Calculated properties

formula, symmetry, method, result
tetragonal LuCuOS, "P4/nmm, tetragonal", r2SCAN, zz component of the S electric-field-gradient tensor in its principal axis system -0.066 ×10²¹ V/m²; ηQ(S) 0.00; unsigned quadrupole coupling constant (QCC) of S 0.111 MHz; highest zero-field quadrupole resonance frequency of the S nuclei 0.055 MHz
Y2PdIn8, P4/mmm, r2SCAN, zz component of the Y electric-field-gradient tensor in its principal axis system -0.34 ×10²¹ V/m²; ηQ(Y) 0.00
orthorhombic TiRhP, "Pnma, orthorhombic", r2SCAN, zz component of the Ti electric-field-gradient tensor in its principal axis system -2.04 ×10²¹ V/m²; ηQ(Ti) 0.17; unsigned quadrupole coupling constant (QCC) of Ti 12.2 MHz; highest zero-field quadrupole resonance frequency of the Ti nuclei 2.60 MHz; zz component of the Rh electric-field-gradient tensor in its principal axis system -0.79 ×10²¹ V/m²; ηQ(Rh) 0.60
triclinic C₁₂H₁₄N₂O₆P₂Zn, "P1̄, triclinic", r²SCAN+rVV10, zz component of the Zn electric-field-gradient tensor in its principal axis system -2.37 ×10²¹ V/m²; ηQ(Zn) 0.99; unsigned quadrupole coupling constant (QCC) of Zn 6.98 MHz; highest zero-field quadrupole resonance frequency of the Zn nuclei 1.85 MHz
K3Bi2PaO9, P-3m1, r2SCAN, zz component of the Bi electric-field-gradient tensor in its principal axis system 1.65 ×10²¹ V/m²; ηQ(Bi) 0.00; unsigned quadrupole coupling constant (QCC) of Bi 16.8 MHz; highest zero-field quadrupole resonance frequency of the Bi nuclei 2.80 MHz
Fe2NbIn, P4/mmm, r2SCAN, zz component of the Nb electric-field-gradient tensor in its principal axis system -1.10 ×10²¹ V/m²; ηQ(Nb) 0.00; unsigned quadrupole coupling constant (QCC) of Nb 8.53 MHz; highest zero-field quadrupole resonance frequency of the Nb nuclei 1.42 MHz; zz component of the Fe electric-field-gradient tensor in its principal axis system 0.56 ×10²¹ V/m²; ηQ(Fe) 0.17
monoclinic SrLa₅P₆, "C2/m, monoclinic", r²SCAN+rVV10, zz component of the Sr electric-field-gradient tensor in its principal axis system 0.24 ×10²¹ V/m²; ηQ(Sr) 0.35; unsigned quadrupole coupling constant (QCC) of Sr 1.74 MHz; highest zero-field quadrupole resonance frequency of the Sr nuclei 0.287 MHz
BaLuCuSe3, Cmcm, r²SCAN+rVV10, zz component of the Ba electric-field-gradient tensor in its principal axis system -1.46 ×10²¹ V/m²; ηQ(Ba) 0.19; unsigned quadrupole coupling constant (QCC) of Ba 8.30 MHz; highest zero-field quadrupole resonance frequency of the Ba nuclei 4.18 MHz; zz component of the Lu electric-field-gradient tensor in its principal axis system 2.74 ×10²¹ V/m²; ηQ(Lu) 0.29
trigonal Sc₁₀Ge₆C, "P3̄1m, trigonal", r2SCAN, zz component of the Ge electric-field-gradient tensor in its principal axis system 8.90 ×10²¹ V/m²; ηQ(Ge) 0.13; unsigned quadrupole coupling constant (QCC) of Ge 42.2 MHz; highest zero-field quadrupole resonance frequency of the Ge nuclei 7.02 MHz; zz component of the C electric-field-gradient tensor in its principal axis system 0.11 ×10²¹ V/m²; ηQ(C) 0.00
BaRhZn2, Cmcm, r2SCAN, zz component of the Ba electric-field-gradient tensor in its principal axis system -10.3 ×10²¹ V/m²; ηQ(Ba) 0.85; unsigned quadrupole coupling constant (QCC) of Ba 58.5 MHz; highest zero-field quadrupole resonance frequency of the Ba nuclei 32.6 MHz; zz component of the Rh electric-field-gradient tensor in its principal axis system 6.91 ×10²¹ V/m²; ηQ(Rh) 0.19
monoclinic BiMgF₅, "P2₁/c, monoclinic", r2SCAN, zz component of the Bi electric-field-gradient tensor in its principal axis system -19.8 ×10²¹ V/m²; ηQ(Bi) 0.65; unsigned quadrupole coupling constant (QCC) of Bi 202 MHz; highest zero-field quadrupole resonance frequency of the Bi nuclei 32.5 MHz; zz component of the Mg electric-field-gradient tensor in its principal axis system 1.11 ×10²¹ V/m²; ηQ(Mg) 0.55
Rb2BaNpO5, Immm, r²SCAN+U, zz component of the Rb electric-field-gradient tensor in its principal axis system -8.78 ×10²¹ V/m²; ηQ(Rb) 0.02; unsigned quadrupole coupling constant (QCC) of Rb 28.4 MHz; highest zero-field quadrupole resonance frequency of the Rb nuclei 14.2 MHz; zz component of the Ba electric-field-gradient tensor in its principal axis system 16.0 ×10²¹ V/m²; ηQ(Ba) 0.32
orthorhombic SrRhGa, "Pnma, orthorhombic", r2SCAN, zz component of the Sr electric-field-gradient tensor in its principal axis system -3.50 ×10²¹ V/m²; ηQ(Sr) 0.57; unsigned quadrupole coupling constant (QCC) of Sr 25.8 MHz; highest zero-field quadrupole resonance frequency of the Sr nuclei 4.19 MHz; zz component of the Rh electric-field-gradient tensor in its principal axis system 5.25 ×10²¹ V/m²; ηQ(Rh) 0.92
cubic La₄Ir₆O₁₉, "I23, cubic", r2SCAN, zz component of the La electric-field-gradient tensor in its principal axis system 9.65 ×10²¹ V/m²; ηQ(La) 0.06; unsigned quadrupole coupling constant (QCC) of La 48.0 MHz; highest zero-field quadrupole resonance frequency of the La nuclei 10.3 MHz
tetragonal ScPt₂Au, "I4̄m2, tetragonal", r2SCAN, zz component of the Sc electric-field-gradient tensor in its principal axis system -0.86 ×10²¹ V/m²; ηQ(Sc) 0.00; unsigned quadrupole coupling constant (QCC) of Sc 4.59 MHz; highest zero-field quadrupole resonance frequency of the Sc nuclei 0.985 MHz
orthorhombic YNiCu₂Zn, "Imm2, orthorhombic", r2SCAN, zz component of the Zn electric-field-gradient tensor in its principal axis system 1.28 ×10²¹ V/m²; ηQ(Zn) 0.82; unsigned quadrupole coupling constant (QCC) of Zn 3.78 MHz; highest zero-field quadrupole resonance frequency of the Zn nuclei 1.03 MHz
triclinic Cd(C₄H₃N₂Cl)₂(SCN)₂, "P1̄, triclinic", r²SCAN+rVV10, zz component of the Cl electric-field-gradient tensor in its principal axis system 34.8 ×10²¹ V/m²; ηQ(Cl) 0.17; unsigned quadrupole coupling constant (QCC) of Cl 68.7 MHz; highest zero-field quadrupole resonance frequency of the Cl nuclei 34.5 MHz
monoclinic Na₂NiRh₂S₆, "C2/m, monoclinic", r2SCAN, zz component of the Na electric-field-gradient tensor in its principal axis system -0.40 ×10²¹ V/m²; ηQ(Na) 0.14; unsigned quadrupole coupling constant (QCC) of Na 1.01 MHz; highest zero-field quadrupole resonance frequency of the Na nuclei 0.509 MHz; zz component of the Ni electric-field-gradient tensor in its principal axis system 1.95 ×10²¹ V/m²; ηQ(Ni) 0.94
Ag2ZnAl, P4/mmm, r2SCAN, zz component of the Al electric-field-gradient tensor in its principal axis system 0.18 ×10²¹ V/m²; ηQ(Al) 0.00; unsigned quadrupole coupling constant (QCC) of Al 0.646 MHz; highest zero-field quadrupole resonance frequency of the Al nuclei 0.194 MHz
tetragonal BaCu₄Ga₂, "I4/mcm, tetragonal", r2SCAN, zz component of the Ba electric-field-gradient tensor in its principal axis system 23.4 ×10²¹ V/m²; ηQ(Ba) 0.00; unsigned quadrupole coupling constant (QCC) of Ba 133 MHz; highest zero-field quadrupole resonance frequency of the Ba nuclei 66.6 MHz; zz component of the Cu electric-field-gradient tensor in its principal axis system -2.45 ×10²¹ V/m²; ηQ(Cu) 0.24
Ba6Sr10Ca, P-31m, r2SCAN, zz component of the Ba electric-field-gradient tensor in its principal axis system -3.56 ×10²¹ V/m²; ηQ(Ba) 0.56; unsigned quadrupole coupling constant (QCC) of Ba 20.3 MHz; highest zero-field quadrupole resonance frequency of the Ba nuclei 10.7 MHz; zz component of the Ca electric-field-gradient tensor in its principal axis system 1.02 ×10²¹ V/m²; ηQ(Ca) 0.12
Pd3Zn, I4/mmm, r2SCAN, zz component of the Zn electric-field-gradient tensor in its principal axis system 0.06 ×10²¹ V/m²; ηQ(Zn) 0.00; unsigned quadrupole coupling constant (QCC) of Zn 0.163 MHz; highest zero-field quadrupole resonance frequency of the Zn nuclei 0.049 MHz
orthorhombic SrLaAgTeS₂, "Cmcm, orthorhombic", r²SCAN+rVV10, zz component of the Ag electric-field-gradient tensor in its principal axis system 3.93 ×10²¹ V/m²; ηQ(Ag) 0.08; zz component of the Sr electric-field-gradient tensor in its principal axis system -3.60 ×10²¹ V/m²; ηQ(Sr) 0.12; unsigned quadrupole coupling constant (QCC) of Sr 26.5 MHz; highest zero-field quadrupole resonance frequency of the Sr nuclei 4.42 MHz
tetragonal LaIr₄Sn₆, "I4̄2m, tetragonal", r2SCAN, zz component of the La electric-field-gradient tensor in its principal axis system 19.5 ×10²¹ V/m²; ηQ(La) 0.00; unsigned quadrupole coupling constant (QCC) of La 97.3 MHz; highest zero-field quadrupole resonance frequency of the La nuclei 20.8 MHz